Simulation summary

Si4GeC3 (space group P-43m), -1% biaxial strain in the (110) plane by DFT (PBE) => strain energy Es 3.154 meV per atom, mean in-plane normal stress in the tension-positive convention -3.558 GPa